- exit-channel complex of the protolysis YCl$_{3}$(g) + HI(g) → YCl$_{2}$I(g) + HCl(g), 2S+1 = 1: ωB97X-D3(BJ) scissile Y–Cl bond distance 2.76 Å, yttrium-chlorine bond order from Mayer analysis for the bond that the reaction breaks 0.39, scissile H–I bond distance 2.57 Å, hydrogen-iodine bond order from Mayer analysis for the bond that the reaction breaks 0.11, yttrium–iodine distance for the bond that the reaction forms 2.82 Å, MBO of the Y–I bond that forms in the reaction 0.88